{"compound": "alpha-cristobalite SiO2 (101) surface carrying 4.9 × 10¹⁴ single silanols/cm²", "system": "band of the C-N stretch of N bonded to C and Mo (mixed with the Mo-N stretch of N bonded to C and Mo; the higher in wavenumber of 2 such; one mode per cell) at the reacting site after the step O-H* + Mo(NtBu)2(NMe2)2 → O-Mo(NtBu)2(NMe2)* + HNMe2, 1.6 nm² surface cell", "method": "DFT (PBEsol)", "remark": "the product may have lower forms", "average length of the stretching bonds [Å]": 1.442}
{"compound": "bare Ru(0001)", "system": "band of the C-C stretch of CH bonded to two C and Ru (mixed with the bend of CH bonded to two C and Ru; the highest in wavenumber of 4 such; 4 modes per cell) at the reacting site after the step RuCp2 → C10H9Ru* + H* (RuCp2 dissociates at a C-H bond of a ring), 1.0 nm² cell", "method": "rev-vdW-DF2", "remark": "the product may have lower forms", "average length of the stretching bonds [Å]": 1.434}